First-principles data

We ran phonons at Γ and the response to a field (r²SCAN+rVV10) on Ba2AuBi (Fm-3m) and found that its static dielectric constant used in AMSET is 28.4 and its effective energy of the polar optical phonons is 12 meV.
When PdBr2 (Pnnm) (temperature: 600, bands: hse06, carriers: electrons, doping: 19) is calculated with phonons at Γ and the response to a field (r²SCAN), the static dielectric constant used in AMSET is 6.0 and the effective energy of the polar optical phonons is 8 meV.
We ran phonons at Γ and the response to a field (r²SCAN) on Rb2CdZn2Sn2Sb6 (I-42m) (temperature: 600, bands: hse06, carriers: holes, doping: 19) and found that its static dielectric constant used in AMSET is 24.6 and its effective energy of the polar optical phonons is 12 meV.
We ran phonons at Γ and the response to a field (r²SCAN+rVV10) on LiAlGe6 (P-1) (temperature: 900, bands: hse06, carriers: holes, doping: 19) and found that its static dielectric constant used in AMSET is 18.8 and its effective energy of the polar optical phonons is 37 meV.
When Sc5Pt2Au3Sn3Sb2 (Imm2) (temperature: 300, bands: hse06, carriers: holes, doping: 19) is calculated with phonons at Γ and the response to a field (r²SCAN), the static dielectric constant used in AMSET is 19.8 and the effective energy of the polar optical phonons is 23 meV.
When ScSbTe3 (C2/c) (temperature: 600, bands: hse06, carriers: holes, doping: 19) is calculated with phonons at Γ and the response to a field (r²SCAN+rVV10), the static dielectric constant used in AMSET is 25.1 and the effective energy of the polar optical phonons is 18 meV.
When Ba2CeThAs4 (Imma) (temperature: 600, bands: hse06, carriers: holes, doping: 19) is calculated with phonons at Γ and the response to a field (r²SCAN+rVV10), the static dielectric constant used in AMSET is 30.5 and the effective energy of the polar optical phonons is 23 meV.
When PbPtS (P213) (temperature: 600, bands: hse06, carriers: holes, doping: 19) is calculated with phonons at Γ and the response to a field (r²SCAN+rVV10), the static dielectric constant used in AMSET is 43.1 and the effective energy of the polar optical phonons is 18 meV.
When SnGeSe2 (R3m) (temperature: 900, bands: hse06, carriers: electrons, doping: 19) is calculated with phonons at Γ and the response to a field (r²SCAN), the static dielectric constant used in AMSET is 21.3 and the effective energy of the polar optical phonons is 25 meV.
When In4S3 (Pnnm) (temperature: 900, bands: hse06, carriers: holes, doping: 19) is calculated with phonons at Γ and the response to a field (r²SCAN), the static dielectric constant used in AMSET is 24.0 and the effective energy of the polar optical phonons is 19 meV.
We ran phonons at Γ and the response to a field (r²SCAN+U) on NaCu2VO4 (I-42m) (temperature: 600, bands: hse06, carriers: holes, doping: 19) and found that its static dielectric constant used in AMSET is 9.2 and its effective energy of the polar optical phonons is 48 meV.
When wurtzite gallium antimonide (P63mc) (temperature: 900, bands: hse06, carriers: electrons, doping: 19) is calculated with phonons at Γ and the response to a field (r²SCAN), the static dielectric constant used in AMSET is 15.4 and the effective energy of the polar optical phonons is 29 meV.
We ran phonons at Γ and the response to a field (r²SCAN+rVV10) on HgZnSnTe4 (I-4) (temperature: 600, bands: hse06, carriers: electrons, doping: 19) and found that its static dielectric constant used in AMSET is 14.2 and its effective energy of the polar optical phonons is 13 meV.
When Na2InAlSn4 (P21) (temperature: 900, bands: hse06, carriers: electrons, doping: 19) is calculated with phonons at Γ and the response to a field (r²SCAN+rVV10), the static dielectric constant used in AMSET is 23.7 and the effective energy of the polar optical phonons is 13 meV.